Calculated properties

With r²SCAN+rVV10, we obtain for Na2BaNpBr8 (space group P2/m) a distance to the next valence band of its spin of 0.11 eV. Calculations on Ni3OF5 (space group P21) with r²SCAN+U yield a distance to the next valence band of its spin of 0.38 eV. With r²SCAN+rVV10, we obtain for K2OsBr6 (space group C2/m) a distance to the next valence band of its spin of 0.44 eV. Calculations on Sr3FeO4F (space group I4/mcm) with r²SCAN+U yield a distance to the next valence band of its spin of 0.00 eV. With r²SCAN+U, we obtain for La2NiO4 (space group Cmce) a distance to the next valence band of its spin of 0.61 eV. Calculations on KSr2PuBr8 (space group P2/m) with r²SCAN+rVV10 yield a distance to the next valence band of its spin of 0.04 eV and a distance to the valence top of the other spin of 1.23 eV. Calculations on Zn3MnSe4 (space group P-43m) with DFT (r2SCAN) yield a distance to the next valence band of its spin of 0.00 eV. Calculations on Ba2MnO4 (space group I4/mmm) with r²SCAN+U yield a distance to the next valence band of its spin of 0.01 eV.